Calculated properties

| Crystal | Symmetry | System | Method | Remark | Result |
|---|---|---|---|---|---|
| elemental silicon-I | - | H in an interstitial position, charge 0, spin 1/2, about D3d symmetry, nucleus: Si with 4 Si at 2.36 Å, 6.64 Å from the atom with the most spin, mean of 2 alike | HSE06 | this charge is never the stable one; probably depends on the cell's size | spin-up minus spin-down electron count in the atom's Voronoi cell 0.001 electrons; spin-up minus spin-down s occupation in the atom's PAW sphere 0.001 electrons |
| β-trisilicon tetranitride | - | Sb-on-N substitution, charge -1, spin 1/2, on the N site with 3 Si at a mean 1.74 Å, about Cs symmetry, nucleus: Si with 4 N at 1.73 to 1.74 Å, 4.59 Å from the atom with the most spin | HSE06 | this charge is never the stable one | spin-up minus spin-down electron count in the atom's Voronoi cell 0.018 electrons; spin-up minus spin-down s occupation in the atom's PAW sphere 0.006 electrons; l = 1 component of the spin population in the atom's PAW sphere 0.009 electrons; integrated d spin density inside the atomic PAW sphere 0.002 electrons |
| alpha-quartz SiO2 | P3221 | Al on Si's site next to Al on Si's site, charge -1, spin 1/2, about C1 symmetry, nucleus: Si with 4 O at 1.58 to 1.62 Å, 3.47 Å from the atom with the most spin | DD-PBE0 on HSE06 geometries | - | spin-up minus spin-down electron count in the atom's Voronoi cell 0.000 electrons |
| 4H-carborundum | - | Si vacancy complexed with a F-on-C substitution, 4H polytype, charge +1, spin 1, on the hexagonal site of Si and the quasi-cubic site of C, about Cs symmetry, nucleus: C with 4 Si at 1.88 to 1.90 Å, 2.98 Å from the atom with the most spin, mean of 4 alike | r2SCAN on HSE06 geometries | - | spin-up minus spin-down electron count in the atom's Voronoi cell 0.030 electrons |